Simulation summary

Formula  Case  Functional  Remark  Net Ni growth per cycle (400 °C) [atoms/nm²]  Net Si growth per cycle (400 °C) [atoms/nm²]
thermal ALD of NiSi on Ni/Si-terminated NiSi(111) from Ni(acac)2, then Si2Cl6, then H2  doses: 10 Pa for 2 s then 100 Pa for 10 s then 100 Pa for 10 s, with 5 s purges, acac: acetylacetonate  a mean-field microkinetic model on r2SCAN+rVV10//rev-vdW-DF2 (worse than guessing on published processes)  this model missed its lab check; growth from the precursor alone may be false; the model has no sink for the precursor's carbon, so any that stays limits growth; saturation is unsure, as dense layers rebuild the surface; no growth of NiSi, with solid C favoured; that may be false, as this functional puts deposition too far uphill; the cycles swing, perhaps falsely, and their mean is taken  0.035  0.017